Calculated properties

According to r2SCAN meta-GGA, Cu2NiSn3 (Cmmm, no. 65) has a formation energy of 0.02 eV per atom. According to rVV10, C18H10Cl2O2S2 (P2_1/c, no. 14) has a formation energy of -0.20 eV per atom.